HSE06 run on TlSr2OsO6 (P1, No. 1) finished: computed direct band gap = 1.02 eV